First-principles data

[r²SCAN+rVV10] unsupported 10-cation-layer (111) slab cleaved from ferroelectric o-HfO2 (Pca21), 4 adsorbed H2O per face in a 45 Å² cell, negative face given 1 H⁺ taken from the positive face, polar direction c (remark: not checked against measurements): ⟨dM–O⟩ for μ_3-O at the positive polar surface = 2.12 Å, mean Bader charge of 3-coordinate oxygen at the positively polarised face = -1.31 e, ⟨dM–O⟩ for μ_4-O at the positive polar surface = 2.16 Å, mean Bader charge of 4-coordinate oxygen at the positively polarised face = -1.33 e, average cation–OH bond length for 1-fold coordinated OH on the positive polar surface = 2.10 Å, avg. Bader partial charge of OH (bound to 1 cation, positive polar surface) = -0.68 e